Simulation summary

Q: What does Boltzmann equation in PET-MAD, on a structure that the potential relaxed and DFT didn't give for InAlSb2 [P3m1] (temperature: 300)?
A: The relative weight of the Wigner coherence term in κ_lat at 300 K (BTE with an ML interatomic potential) is 0.97 %, the 4-phonon scattering normalised by total scattering for heat-transporting modes at 300 K (phonon Boltzmann equation, MLFF) is 16.4 %, the thermal-conductivity-weighted median phonon mean free path at 300 K from the BTE with a machine-learning interatomic potential is 144.2 nm, the a-axis lattice thermal conductivity at 300 K (BTE, machine-learned potential) is 15.75 W/(m K), the lattice contribution to the thermal conductivity along b at 300 K (Boltzmann transport, ML interatomic potential) is 15.75 W/(m K) and the MLIP-based BTE lattice thermal conductivity along c at 300 K is 8.73 W/(m K).

Q: What does HSE06+D3 give for tetragonal BaGeAs2 [I-42d]?
A: The calculated direct band gap is 0.83 eV, the calculated electronic band gap E_g with SOC included is 0.46 eV, the ρ_calc is 5.60 g/cc and the energy relative to the most stable decomposition products is 45 meV atom⁻¹.

Task: estimate the r²SCAN result for the (310) facet of tetragonal LaMg12 [I4/mmm].
Answer: surface energy γ 0.87 J m-2

Q: What does r2SCAN's bands fitted to HSE06's (with spin-orbit coupling) give for cubic BiRhSe [P213] (temperature: 600, bands: hse06, carriers: electrons, doping: 19)?
A: The HSE06+SOC band gap of the bands used is 0.55 eV.

Q: What does r2SCAN0 give for Na2Hf3O6(O2) [P21/m]?
A: The magnetic moment is 0.00 Bohr magnetons per atom.

Task: estimate the HSE06 result for monoclinic SnO2 [C2/m].
Answer: calculated direct band gap 3.03 eV
Experimentally, SnO2 (P42/mnm) has a band gap of 3.6 eV (n-type).

Task: estimate the r²SCAN result for orthorhombic WO3 [P212121].
Answer: ρ_calc 7.12 g/cc, energy relative to the most stable decomposition products -47 meV atom⁻¹ and cohesive energy per atom 6.43 eV/atom
Measurements on WO3 (P21/c) find a density of 7.16 g/cm³ and a cohesive energy of 2439.8 kJ/mol (standard enthalpy of atomisation at 298 K).

Task: estimate the r²SCAN result for Sc2(CN2)3 [R-3c].
Answer: ΔH_f -0.87 eV/atom

Task: estimate the r²SCAN result for hexagonal Tc2Os3C [P63/mmc].
Answer: attenuation length at a wavelength of 30.4 nm from time-dependent DFT 21.0 nm, attenuation length at a wavelength of 58.4 nm from time-dependent DFT 3.9 nm, TD-DFT reflectivity R at λ = 30.4 nm 0.72 % and TD-DFT reflectivity R at λ = 58.4 nm 38.4 %

Task: estimate the r²SCAN result for rhombohedral Zr3B3N [R3m] (remark: the magnetic order is undecided).
Answer: magnetic moment 0.02 Bohr magnetons per atom

Q: What does r²SCAN give for alpha-Al2O3?
A: The negative of the reaction energy with ice is 0.31 eV per molecule and the first-step gravimetric water uptake from ice, relative to the starting solid is 17.7 %.

Task: estimate the r²SCAN result for the (110) facet of tetragonal Sc2IrO6 [P42/mnm].
Answer: surface energy γ 0.98 J m-2

Q: What does G0W0@r2SCAN give for D88 Ti5Si3?
A: The G0W0 quasiparticle lifetime of electrons 2 eV above the Fermi level is 4.0 fs, the electron IMFP at 2 eV (G0W0) is 0.7 nm, the electron IMFP at 5 eV (G0W0) is 0.3 nm, the G0W0 hole lifetime at 2 eV is 5.0 fs and the inelastic mean free path (IMFP) of 2 eV holes from G₀W₀ is 1.0 nm.

Q: What does r2SCAN+rVV10 give for orthorhombic ThNb2WO10 [Cmm2]?
A: The calculated direct band gap is 1.93 eV.

Q: What does r²SCAN give for cubic RbBa3Ca12Nb16O48 [Fm-3]?
A: The bulk modulus B is 186 GPa.

Task: estimate the r2SCAN, for the best-conducting or the mean polarisation result for Co3NiSi8 [Pm-3m] (remark: above a zero of ε1 at 1.75 eV that is too damped to count).
Answer: ħω_p of the lowest plasmon (most conductive polarisation or polarisation average) 21.12 eV